Calculated properties

Compound; System; Theory; Remark; Result
monoclinic Ga2O3; Mg–Hf complex (Mg_Ga–Hf_Ga), q = 0, 6-fold coordinated Ga site, host Ga–O bond lengths 1.94–2.07 Å; r2SCAN meta-GGA; such values missed their lab check, which had only other elements; "initial-state Ga 2p binding-energy shift from the perfect crystal (one atom 2.8 Å from the defect's centre) 0.01 eV; initial-state Ga 2p binding-energy shift from the perfect crystal (one atom 4.0 Å from the defect's centre) -0.15 eV; initial-state Ga 2p binding-energy shift from the perfect crystal (one atom 4.2 Å from the defect's centre) -0.20 eV; initial-state Ga 2p binding-energy shift from the perfect crystal (one atom 4.5 Å from the defect's centre) -0.26 eV; initial-state Ga 2p binding-energy shift from the perfect crystal (one atom 4.7 Å from the defect's centre) 0.18 eV"
cubic GaAs; Zn–As complex (Zn_Ga–As_Ga), in the q = -1 charge state; r2SCAN meta-GGA; "such values missed their lab check, which had only other elements; one k-point can split like atoms by about 0.3 eV"; "initial-state Ga 2p binding-energy shift from the perfect crystal (mean over 2 atoms 3.5 Å from the defect's centre) -0.33 eV; initial-state Ga 2p binding-energy shift from the perfect crystal (mean over 2 atoms 5.2 Å from the defect's centre) -0.13 eV; initial-state Ga 2p binding-energy shift from the perfect crystal (mean over 2 atoms 5.3 Å from the defect's centre) -0.27 eV; initial-state Ga 2p binding-energy shift from the perfect crystal (one atom 6.0 Å from the defect's centre) -0.13 eV"